According to CCSD(T)//ωB97X-D3(BJ), the gas-phase protolysis Ti(CH3O)2F2 + CH3OH → Ti(CH3O)3F + HF (remark: the same calculation in ωB97M-V missed its lab check on transition metals' reaction enthalpies) has an enthalpy change of the reaction at 298 K of 29.1 kJ/mol.